hydroxylated bixbyite Y2O3(111), with 3.1 bridging OH per nm², C atom (in CH3O3S; bonded to 3 H and S) of the adsorbed product of the step OH* + MeSO3H → O3SMe* + H2O, coverage 0.52 per nm² by HSE06 ΔSCF on r2SCAN+rVV10 geometries (remark: its lab check passed, but had no case like this; the product may have lower forms) => C 1s core-level binding energy (CLBE, from the surface's pre-adsorption vacuum level, aligned to one measured peak) 290.87 eV